Computed values

| Crystal | Space group | Method | Result |
|---|---|---|---|
| cubic Zn2Ta2O7 | Fd-3m | PBEsol | E_form -2.2 eV/atom |
| rhombohedral NiAg | R-3m | PBEsol | single-crystal elastic constant C33 270.0 GPa; single-crystal elastic constant C44 51.18 GPa; largest single-site spin moment (m_max) 0.215 Bohr magnetons; Poisson's ratio ν_H in the Hill approximation 0.334; longitudinal wave speed c_L in a polycrystal 4.875 km s⁻¹; polycrystalline shear wave velocity 2.436 km s⁻¹ |